{"compound": "ScGa₂AlO₆", "space_group": "R3", "system": "(0001) plane strained biaxially by +3%, remaining dimensions unchanged", "method": "MACE-MPA-0 (machine-learned potential)", "strain-induced change in total energy [meV atom⁻¹]": 26.30, "mean in-plane stress (negative in compression) [GPa]": 13.00}